{"compound": "MoO2Cl2 adsorbed on the bare (111) surface of Si in a (2×2) adatom plus rest-atom reconstruction", "system": "coverage 0.65 per nm², intact", "method": "r²SCAN+rVV10", "remark": "not fully relaxed; at best metastable, as a reacted form is lower in r2SCAN+rVV10", "d_min(Mo_ads-Si_surf) [angstrom]": 2.85, "d_min(O_ads-Si_surf) [angstrom]": 1.65, "largest adsorption-induced change in Mo-O bond length [angstrom]": 0.253, "largest adsorption-induced change in Mo-Cl bond length [angstrom]": 0.053}